Simulation summary

Q: What does r2SCAN give for Sc$_{3}$N$_{2}$ (space group No. 164)?
A: The mean on site force constant (Sc) is 197 N/m and the mean on site force constant (N) is 184 N/m.

Q: What does HSE06 + SOC give for electrons as charge carriers in CaSn$_{2}$O$_{3}$ (space group No. 62)?
A: The Seebeck coefficient at 300 K (doping 1e+18 per cm³) is -427 μV/K, the Seebeck coefficient at 300 K (doping 1e+19 per cm³) is -234 μV/K and the Seebeck coefficient at 300 K (doping 1e+20 per cm³) is -77 μV/K.

Q: What does r2SCAN + SOC give for electrons in AlTa3(PO4)6 (space group R3) (remark: The electrons are so heavy that they may hop rather than move in bands, which the calculation assumes)?
A: The highest power factor over relaxation time (300 K) is 3.7 ×10¹⁰ W/(m K² s), the highest power factor over relaxation time (600 K) is 4.0 ×10¹⁰ W/(m K² s) and the highest power factor over relaxation time (900 K) is 3.7 ×10¹⁰ W/(m K² s).

Task: estimate the r2SCAN result for YMg2Cr3S8 (space group R-3m).
Answer: mean phonon frequency (Y) 150 cm-1, mean phonon frequency (Mg) 253 cm-1, mean phonon frequency (Cr) 222 cm-1 and mean phonon frequency (S) 256 cm-1

Task: estimate the r2SCAN result for SrInAsO (space group No. 186).
Answer: mean on site force constant (Sr) 83 N/m, mean on site force constant (In) 179 N/m, mean on site force constant (As) 132 N/m and mean on site force constant (O) 121 N/m

Task: estimate the r2SCAN+rVV10 and HSE06 result for Mg$_{4}$MnTe$_{5}$ (space group No. 82).
Answer: static dielectric constant 7.4

Task: estimate the HSE06 result for Al$_{2}$Te$_{5}$ (space group No. 36).
Answer: electronic permittivity 10.4, refractive index 3.23, birefringence 1.159, reflectance below the gap 0.278 and electronic polarisability 41.7 Å³ per formula unit

Task: estimate the r2SCAN result for SrSi(BO$_{3}$)$_{2}$ (space group No. 148) (evaluated at temperature T = 600 K).
Answer: lattice thermal conductivity within one 100 nm grain (a) 6.0 W/(m K), lattice thermal conductivity within one 100 nm grain (b) 6.0 W/(m K) and lattice thermal conductivity within one 100 nm grain (c) 2.1 W/(m K)

Task: estimate the r2SCAN+U result for BaHo$_{2}$CoO$_{5}$ (space group No. 62) (remark: has imaginary modes).
Answer: most imaginary phonon frequency -105 cm-1 and highest phonon frequency 619 cm-1

Task: estimate the r2SCAN and r2SCAN+rVV10 result for HgAsP (space group No. 156).
Answer: highest polar longitudinal frequency 429 cm-1

Q: What does r2SCAN give for Cr$_{2}$N (space group No. 162)?
A: The mean linear thermal expansion at 300 K is 9.1 ppm/K, the mean linear thermal expansion from 300 to 1000 K is 11.1 ppm/K, the fully quasi harmonic thermal expansion at 300 K is 9.5 ppm/K, the electrons part of thermal expansion is 0.1 ppm/K, the mean Gruneisen parameter at 300 K is 1.42 and the thermal pressure at 300 K is 4.6 MPa/K.
In the lab, Cr2N (P-31m) shows a linear thermal expansion coefficient of 9.36 10⁻⁶/K (hexagonal).

Task: estimate the HSE06 result for the Se 3d5/2 core level of wurtzite CdSe (space group P63mc).
Answer: binding energy from the valence band top 52.26 eV